DFT results

Formula & Symmetry & Theory & Remark & ΔH$_{mix}$ from the Fm-3m end members Ag and Al [meV/atom] \\
\hline
AlAg & P4/mmm & MS2 & doubtful: it includes the strain energy of another functional's geometry & -38.63 \\